DFT results

RPBE run on trigonal ordered Si0.5Ge0.25Sn0.25 (No. 156) finished: DOS within ~0.2 eV of EF = 0.191 states/eV per atom
PBEsol+D3(BJ) run on cubic elemental antimony (Sb) (No. 221) (remark: doubtful) finished: DOS within ~0.2 eV of EF = 0.474 states/eV per atom
DFT-LDA run on cubic V3Pb (No. 223), on the lattice of V3Ge finished: DOS within ~0.2 eV of EF = 1.375 states/eV per atom
PBE+rVV10L run on hexagonal manganese monoselenide (MnSe) (No. 194) (remark: not the ground state; doubtful) finished: DOS within ~0.2 eV of EF = 0.606 states/eV per atom, Fermi-surface average of vF = 4.172 10⁵ m/s
rev-vdW-DF2 run on PbSiGe2 (Pmm2), +1.5% uniaxial strain along [100] (remark: doubtful) finished: DOS within ~0.2 eV of EF = 0.105 states/eV per atom
rev-vdW-DF2 run on Ag2ClI (Amm2) (remark: doubtful) finished: DOS within ~0.2 eV of EF = 0.031 states/eV per atom
DFT (PBEsol) run on KCuVN2 (P-4m2), +2% uniaxial strain along [110] finished: DOS within ~0.2 eV of EF = 0.387 states/eV per atom, spin polarization around the Fermi energy = 54.56 %, largest local spin magnetic moment μ_spin = 0.902 μB, ΔE vs. the undeformed cell = 3.653 meV atom⁻¹, uniaxial stress (tension positive) = 4.192 GPa
DFT (r2SCAN) run on HfZrN2 (P-3m1), +0.75% uniaxial strain along [11-20] finished: DOS within ~0.2 eV of EF = 0.259 states/eV per atom, ΔE vs. the undeformed cell = 0.911 meV atom⁻¹, uniaxial stress (tension positive) = 3.536 GPa